DFT-r2SCAN gives the (1-11) ordered Hf0.5Zr0.5O2 surface (space group P-1) (O-terminated, with O and O beneath, from the bulk band edges) an ionisation energy of 7.15 eV.
r2SCAN+rVV10 predicts that the (100) PdSiSe3 surface (space group C2/m) (Se-terminated, with Se and Pd beneath, from the bulk band edges) has an ionisation energy of 5.75 eV.
DFT-r2SCAN gives CaVO3 (space group R-3c) a computed E_CBM − E_VBM in the gapped spin channel of 2.63 eV.
DFT-HSE06 gives the N_O defect in ordered Mg0.5Cd0.5O (space group R3m) (Wyck. 3a, frac. coords. 0 0 0.89) a (+/0) level relative to the valence band maximum of 0.75 eV, a (+/0) level's depth below the conduction band minimum of 1.42 eV, a (0/-) level relative to the valence band maximum of 1.95 eV and a (0/-) level's depth below the conduction band minimum of 0.22 eV.
r2SCAN with HSE06 band edges gives the F_O defect in calcium tungstate (CaWO4) (space group I4_1/a) a ZPL energy for hole capture by the 0 charge state of 4.14 eV, a dFC (hole capture, initial charge state 0) of 1.01 eV, an average vibrational quantum for hole capture by a center of charge 0 of 77 meV, a lower-bound Huang-Rhys factor for capture of a hole by the defect with charge 0 of 13.2, a classical activation energy for non-radiative capture of a hole by the defect with charge 0 of 2.42 eV and a PL peak position for radiative hole capture by the 0 charge state of 3.13 eV.
DFT-r2SCAN predicts that the (111) LuCu2O4 surface (space group C2/c) (O-terminated, with O and LuO beneath and, on the other side, Cu-terminated, with O beneath) has an average surface energy of 1.36 J/m2, a position of filled surface states above the valence band edge of 0.25 eV and an average isotropic surface stress (positive = tensile) of 1.6 N/m.
DFT-r2SCAN predicts that the (101) Ca2PtRhO6 surface (space group C2/m) (terminated by 2 O, with O beneath) has a mean of the two principal surface stresses (tension positive) of 1.2 N/m.
r2SCAN+rVV10 predicts that the (011) Cs(NH3)OH surface (space group P2_1/c) (terminated by H (out of NH2O), with NHO (out of NH2O) and CsH beneath) has a position of filled surface states above the valence band edge of 1.02 eV, an E_CBM − ESS (lowest unoccupied surface state) of 1.21 eV and a mean of the two principal surface stresses (tension positive) of 0.1 N/m.
DFT-r2SCAN gives berlinite-type gallium phosphate a shortest P–O bond length of 1.53 Å and a shortest Ga–O bond length of 1.82 Å.
DFT-HSE06 predicts that the Au_Hf defect in monoclinic hafnia (space group P2_1/c) has a free-to-bound emission linewidth at 300 K (hole capture in charge state -2) of 0.73 eV.
r2SCAN with HSE06 band edges gives the O_P defect in LaZnPO (space group P4/nmm) a ZPL energy for hole capture by the -1 charge state of 0.87 eV, a dFC (hole capture, initial charge state -1) of 0.41 eV, an average vibrational quantum for hole capture by a center of charge -1 of 27 meV, a lower-bound Huang-Rhys factor for capture of a hole by the defect with charge -1 of 15.1, a classical activation energy for non-radiative capture of a hole by the defect with charge -1 of 0.13 eV and a PL peak position for radiative hole capture by the -1 charge state of 0.46 eV.
DFT-r2SCAN predicts that the (001) surface of Mg2V2O7 (space group C2/c) (ending in Mg over O) has a surface relaxation Δz of the outer Mg atoms (relative to the slab center, outward positive) of -1.08 Å.
DFT-HSE06 gives Gd on Hg's site in MgHgO2 (space group R-3m) (remark: further charges may be stable; 4f levels left out) a (+/0) level relative to the valence band maximum of 2.69 eV and a (+/0) level's depth below the conduction band minimum of 0.52 eV.
DFT-HSE06 predicts that the (110) surface of PdP2 (space group C2/c) (ending in Pd over P, from the bulk band edges) has an ionisation energy of 4.84 eV.
DFT-r2SCAN predicts that the (110) cubic Heusler Ni2MnGa surface (Ni2MnGa-terminated, with Ni2MnGa beneath) has a surface energy per unit area of 1.65 J/m2.
DFT-HSE06 gives a (10-11) slab of strontium zinc niobate (Sr3ZnNb2O9) (space group P-3m1) (terminated by a half-occupied layer of ZnO2, with SrO beneath, from the bulk band edges) an electron affinity (EA) of 2.28 eV.
DD-RSH-CAM gives the Ga_Ge defect in BaGeSiS4 (space group P2_1/m) a (+/-) level relative to the valence band maximum of 2.22 eV and a (+/-) level's depth below the conduction band minimum of 1.78 eV.
DFT-r2SCAN gives the (001) Ba2Cd(HPO4)2(H2PO4)2 surface (space group P2_1/c) (terminated by O (out of BaO), with 2 H beneath, from the bulk band edges) an electron affinity (EA) of 3.08 eV.
r2SCAN+U gives the (10-2) surface of Mn3(PO4)2 (space group P21/c) (ending in O over MnO) a position of filled surface states above the valence band edge of 0.19 eV and a mean of the two principal surface stresses (tension positive) of 1.8 N/m.
r2SCAN with HSE06 band edges gives the Sn_i defect in foordite tin niobate (remark: further charges may be stable) a free-to-bound emission linewidth at 300 K (hole capture in charge state +2) of 0.42 eV.
DFT-r2SCAN predicts that the (101) surface of HfFeSi (space group Pnma) (ending in HfSi over Hf) has a surface energy per unit area of 2.45 J/m2.
r2SCAN with HSE06 band edges gives the F_O defect in Sr5Ga6O14 (space group P2_1/c) (on the 4e position, fractional coordinates 0.11, 0.72, 0.91) a number of unpaired electrons in the +1 charge state of 0.00, a number of unpaired electrons in the 0 charge state of 1 and a number of unpaired electrons in the -1 charge state of 0.00.
r2SCAN with HSE06 band edges gives Zn vacancy in Zn4Se3S (space group R3m) (site 3a at 0 0 0.25) a number of unpaired electrons in the -1 charge state of 1 and a number of unpaired electrons in the -2 charge state of 0.00.
r2SCAN with HSE06 band edges gives the O_i defect in magnesium orthosilicate (Mg2SiO4) (space group Fd-3m) (at the chemical potential limit most favorable to the defect) (remark: further charges may be stable) a midgap formation energy of 4.24 eV.